{"compound": "pristine (100) surface of TiN", "system": "reaction Ru(EtCp)2 → C14H17Ru* + H* (by C-H scission, on the surface's metal atoms; Ru(EtCp)2 = bis(ethylcyclopentadienyl)ruthenium) at a full inhibitor layer of butanethiol (bound by BuSH → C4H9S* + ½ H2; 5.6 per nm²), 1.78 nm² surface unit cell, gas-phase pressure of 10 Pa", "method": "transition-state theory on optB88-vdW//r²SCAN+rVV10", "remark": "not checked against measurements; from a constrained structure, not a true saddle; the inhibitors move aside, over an unknown barrier; the reference layer relaxed to a lower form; with estimated vibrations", "log10 of the reaction probability per surface collision at 250 °C": -38.2}
{"compound": "gas-phase reaction WF6 + Si(OH)(NH2)3 → W(OSi(NH2)3)F5 + HF", "system": "second reactant: a molecular model of a silanol on nitride; surface modeled: silicon nitride", "method": "transition-state theory with Eckart tunneling on ωB97M-V//ωB97X-D3(BJ)", "remark": "not checked against measurements", "log10 of the fraction of collisions leading to reaction at 100 °C (high-pressure limit)": -11.7, "log10 of the fraction of collisions leading to reaction at 200 °C (high-pressure limit)": -10.5, "log10 of the fraction of collisions leading to reaction at 300 °C (high-pressure limit)": -9.7, "log10 of the fraction of collisions leading to reaction at 400 °C (high-pressure limit)": -9.1}
{"compound": "gas-phase protolysis TiCpCl3 + CH3OH → Ti(CH3O)CpCl2 + HCl", "method": "transition-state theory with Eckart tunneling on ωB97M-V//ωB97X-D3(BJ)", "remark": "this method missed its lab check on rates", "log10 of the fraction of collisions leading to reaction at 100 °C (high-pressure limit)": -10.9, "log10 of the fraction of collisions leading to reaction at 200 °C (high-pressure limit)": -9.9, "log10 of the fraction of collisions leading to reaction at 300 °C (high-pressure limit)": -9.3, "log10 of the fraction of collisions leading to reaction at 400 °C (high-pressure limit)": -8.9}
{"compound": "gas-phase reaction Si(CH3)2(N(CH3)2)2 + Si(NH2)4 → Si(CH3)2(N(CH3)2)(NHSi(NH2)3) + HN(CH3)2", "system": "second reactant: a molecular model of an amino group; surface modeled: silicon nitride", "method": "transition-state theory with Eckart tunneling on ωB97M-V//ωB97X-D3(BJ)", "remark": "not checked against measurements", "log10 of the fraction of collisions leading to reaction at 100 °C (high-pressure limit)": -25.9, "log10 of the fraction of collisions leading to reaction at 200 °C (high-pressure limit)": -21.9, "log10 of the fraction of collisions leading to reaction at 300 °C (high-pressure limit)": -19.3, "log10 of the fraction of collisions leading to reaction at 400 °C (high-pressure limit)": -17.5}
{"compound": "clean (110) facet of W", "system": "reaction [O]* + Mo(CO)6 → [O]Mo(CO)5* + CO at a full inhibitor layer of CF3COOH (bound by CF3COOH → C2OF3* + O* + ½ H2; 3.4 per nm²), less one molecule per cell,, 1.48 nm² surface unit cell, gas-phase pressure of 10 Pa", "method": "transition-state theory on r²SCAN+rVV10", "remark": "not checked against measurements; an upper limit; with estimated vibrations", "log10 of the reaction probability per surface collision at 250 °C": 0.0}
{"compound": "the gas-phase oxidative addition Pt(acac)2 + SiH4 → PtH(SiH3)(acac)2", "system": "acac: acetylacetonate", "method": "transition-state theory with Eckart tunneling on ωB97M-V//ωB97X-D3(BJ)", "remark": "this method missed its lab check on rates; may be far slower at low pressure", "log10 of the fraction of collisions leading to reaction at 100 °C (high-pressure limit)": -18.3, "log10 of the fraction of collisions leading to reaction at 200 °C (high-pressure limit)": -15.0, "log10 of the fraction of collisions leading to reaction at 300 °C (high-pressure limit)": -12.9, "log10 of the fraction of collisions leading to reaction at 400 °C (high-pressure limit)": -11.4}
{"compound": "gas-phase reaction CoCp(CO)2 + Si(CH3)(OSiH3)3 → Co(CH3)(CO)2 + Si(OSiH3)3(cyclo[CHCHCHCHCH])", "system": "second reactant: a molecular model of a methyl; surface modeled: a low-k organosilicate", "method": "transition-state theory with Eckart tunneling on ωB97M-V//ωB97X-D3(BJ)", "remark": "not checked against measurements; needs a change of spin, so may be far slower", "triplet-channel log_10(reaction probability per collision) at 100 °C and p → ∞": -39.7, "triplet-channel log_10(reaction probability per collision) at 200 °C and p → ∞": -32.7, "triplet-channel log_10(reaction probability per collision) at 300 °C and p → ∞": -28.1, "triplet-channel log_10(reaction probability per collision) at 400 °C and p → ∞": -24.8}
{"compound": "gas-phase ligand exchange SiHCl3 + Al(N(CH3)2)3 → SiCl3N(CH3)2 + AlH(N(CH3)2)2", "method": "transition-state theory with Eckart tunneling on ωB97M-V//ωB97X-D3(BJ)", "remark": "not checked against measurements; part of the path wasn't followed, so the barrier may be higher; a far lower saddle may exist", "log10 of the fraction of collisions leading to reaction at 100 °C (high-pressure limit)": -7.7, "log10 of the fraction of collisions leading to reaction at 200 °C (high-pressure limit)": -7.4, "log10 of the fraction of collisions leading to reaction at 300 °C (high-pressure limit)": -7.2, "log10 of the fraction of collisions leading to reaction at 400 °C (high-pressure limit)": -7.0}
{"compound": "gas-phase reaction Rh(acac) + CH3OH → RhH(CH3O)(acac)", "system": "acac: acetylacetonate", "method": "transition-state theory with Eckart tunneling on ωB97M-V//ωB97X-D3(BJ)", "remark": "this method missed its lab check on rates; a ground state's spin is unsure; needs a change of spin, so may be far slower; may be far slower at low pressure", "log10 of the per-collision reaction probability for the singlet pathway at 100 °C in the high-pressure limit": -6.3, "log10 of the per-collision reaction probability for the singlet pathway at 200 °C in the high-pressure limit": -6.3, "log10 of the per-collision reaction probability for the singlet pathway at 300 °C in the high-pressure limit": -6.3, "log10 of the per-collision reaction probability for the singlet pathway at 400 °C in the high-pressure limit": -6.2}
{"compound": "gas-phase protolysis IrCp(CO)2 + CH3OH → Ir(CH3O)(CO)2 + CpH", "method": "transition-state theory with Eckart tunneling on ωB97M-V//ωB97X-D3(BJ)", "remark": "this method missed its lab check on rates", "log10 of the fraction of collisions leading to reaction at 100 °C (high-pressure limit)": -22.3, "log10 of the fraction of collisions leading to reaction at 200 °C (high-pressure limit)": -17.5, "log10 of the fraction of collisions leading to reaction at 300 °C (high-pressure limit)": -14.8, "log10 of the fraction of collisions leading to reaction at 400 °C (high-pressure limit)": -13.3}
{"compound": "the gas-phase addition WOF4 + CH3OH → W(CH3O)(OH)F4", "method": "transition-state theory with Eckart tunneling on ωB97M-V//ωB97X-D3(BJ) (ωB97X-V for some structures)", "remark": "not checked against measurements; may be far slower at low pressure", "log10 of the fraction of collisions leading to reaction at 100 °C (high-pressure limit)": -11.2, "log10 of the fraction of collisions leading to reaction at 200 °C (high-pressure limit)": -10.0, "log10 of the fraction of collisions leading to reaction at 300 °C (high-pressure limit)": -9.2, "log10 of the fraction of collisions leading to reaction at 400 °C (high-pressure limit)": -8.6}
{"compound": "4H-SiC(0001) slab with every top-layer silicon atom terminated by one OH group", "system": "reaction O-H* + Hf(NMe2)4 → O-Hf(NMe2)3* + HNMe2 (with further changes of bonds; Hf(NMe2)4 = tetrakis(dimethylamido)hafnium), 0.98 nm² surface unit cell, gas-phase pressure of 10 Pa", "method": "transition-state theory on ωB97M-V//r²SCAN+rVV10", "remark": "r2SCAN+rVV10 missed its lab check on sticking probabilities; no saddle was found; on the hexagonally stacked one of this polytype's two terraces", "log10 of the reaction probability per surface collision at 250 °C": 0.0}